Simulation summary

| crystal | space group | method | specific heat capacity at constant volume c_V (T = 298 K) [J g⁻¹ K⁻¹] |
|---|---|---|---|
| Sc3AlO6 | R-3 | r2SCAN meta-GGA | 0.700 |